Computed values

B2GP-PLYP-D3(BJ)//ωB97X-D3(BJ) predicts that the gas-phase dissociative ionization e⁻ + Zr(NMe2)4 → Zr(NMe2)3 + NMe2⁺ (rearranged) + 2 e⁻ (remark: not checked against measurements) has a thermochemical threshold Eth(0 K) of 9.61 eV.
PBE0-D3(BJ)//ωB97X-D3(BJ) gives the gas-phase dissociative electron attachment e⁻ + YCl2(NMe2) → YCl(NMe2) + Cl⁻ (remark: not checked against measurements) a thermochemical threshold Eth(0 K) of 1.83 eV.
r²SCAN-D4//ωB97X-D3(BJ) predicts that the gas-phase dissociative ionization e⁻ + W(CO)5(thf) → W(CO)5⁺ + THF + 2 e⁻ (thf: tetrahydrofuran) (remark: not checked against measurements) has a thermochemical threshold Eth(0 K) of 9.84 eV.
PBE0-D3(BJ)//ωB97X-D3(BJ) gives the gas-phase dissociative ionization e⁻ + Sn(MeCp)2 → Sn(MeCp)⁺ + MeCp + 2 e⁻ (remark: not checked against measurements) a thermochemical threshold Eth(0 K) of 7.65 eV.